optB88-vdW gives an isolated sheet of 3R-tungsten(IV) sulfide (#160) (N = 4 layers) (remark: doubtful) an electron affinity of 4.12 eV.